cubic GeF$_4$ in No. 217 (at 6 GPa) was studied in PET-OMat-S+D3(BJ) (machine-learned potential) (remark: without LO-TO splitting), where its highest optical phonon frequency at Γ equals 728 1/cm.
Within r2SCAN, orthorhombic AgBiSCl$_2$ in No. 63 (remark: without LO-TO splitting) is found to have a highest optical phonon frequency at Γ of 310 1/cm.
TiPtSi in Pnma was studied in PBEsol (remark: without LO-TO splitting), where its highest optical phonon frequency at Γ equals 452 1/cm.
Within r2SCAN, monoclinic Zr$_5$Mo in No. 12 (remark: without LO-TO splitting) is found to have a highest optical phonon frequency at Γ of 196 1/cm.
Lu6CoO12 in R-3 was studied in r2SCAN (remark: without LO-TO splitting), where its highest optical phonon frequency at Γ equals 613 1/cm.
Within PBEsol, hexagonal Pd$_6$GeSi$_2$ in No. 189 (remark: without LO-TO splitting) is found to have a highest optical phonon frequency at Γ of 353 1/cm.
monoclinic ScGaAl$_2$N$_4$ in No. 10 was studied in PET-OMAD-S (machine-learned potential) (remark: without LO-TO splitting), where its highest optical phonon frequency at Γ equals 688 1/cm.
rhombohedral Na$_2$SrSnBr$_6$ in No. 146 was studied in r2SCAN (remark: without LO-TO splitting), where its highest optical phonon frequency at Γ equals 160 1/cm.